First-principles data

When a sheet of monoclinic WMoSSe3 (#10) (2L) is calculated with HSE06+D3, the average nearest-neighbour interatomic distance is 2.450 Å, the geometric thickness (center to center of the outermost atoms) is 9.975 Å and the mean interlayer spacing ⟨d⟩ is 6.570 Å.
When the (100) facet of tetragonal AgZnAsO4 (#82) (film 12.4 angstroms in thickness) is calculated with r²SCAN, the average nearest-neighbour interatomic distance is 1.802 Å, the z_max − z_min of the slab's atomic positions is 11.92 Å and the shortest interatomic distance is 1.660 Å.
When the (110) facet of tetragonal Fe5CoNi4 intermetallic (#83) (film 7.9 angstroms in thickness) is calculated with r²SCAN, the average nearest-neighbour interatomic distance is 2.425 Å, the z_max − z_min of the slab's atomic positions is 7.129 Å and the shortest interatomic distance is 2.388 Å.
When the (0001) surface of V3Se4 (P63/m) (6.6 Å film) is calculated with r²SCAN, the average nearest-neighbour interatomic distance is 2.391 Å, the z_max − z_min of the slab's atomic positions is 5.989 Å and the shortest interatomic distance is 2.317 Å.